When Ba₂RuAuN (P4/mmm, No. 123) is calculated with r2SCAN+rVV10, the bulk modulus B0 is 70 GPa. We ran r2SCAN+U on Ba₄LaCrTi₄O₁₅ (Cmmm, No. 65) and found that its magnitude of the Cr quadrupole coupling constant is 5.18 MHz and its frequency of the uppermost Cr NQR line is 2.91 MHz. When LaGa₂Ge (P4/mmm, No. 123) is calculated with r2SCAN, the ε2^inter(3 eV) is 9.5 and the ε2^inter(5 eV) is 6.1. We ran r2SCAN+U shifted to the HSE06 gap on BaCrF₅ (P2₁2₁2₁, No. 19) and found that its refractive index n along [100] at λ = 589 nm is 1.56, its RI at 589 nm (along b) is 1.58 and its refractive index nc at 589 nm is 1.58. We ran r2SCAN with spin–orbit coupling on HfCo₄In (F4̄3m, No. 216) and found that its orbital moment per Hf atom (M ∥ a) is -0.024 μ_B, its orbital moment per Co atom (M ∥ a) is 0.094 μ_B and its orbital moment per In atom (M ∥ a) is -0.002 μ_B. We ran r2SCAN+rVV10 on NaPu5Br12 (C2/m) and found that its net magnetization is 0.56 T and its P(EF) is 100 %. We ran r2SCAN+rVV10 on Cs3GaTe3 (C2/m) and found that its Vzz(Ga) is 4.84 ×10²¹ V/m², its EFG asymmetry parameter η at the Ga site is 0.66, its magnitude of the Ga quadrupole coupling constant is 20.0 MHz and its frequency of the uppermost Ga NQR line is 10.7 MHz. When Tb₂FeGa₈ (P4/mmm, No. 123) is calculated with r2SCAN, the average Tb Bader charge is 1.33 e, the average Fe Bader charge is -0.22 e and the average Ga Bader charge is -0.30 e.